DFT results

When the cerium thulium sulfide CeTm3S6 in P21/m, no. 11 is calculated with r²SCAN, the largest spin moment within a sphere without the 4f moments of Tm is 0.98 μB.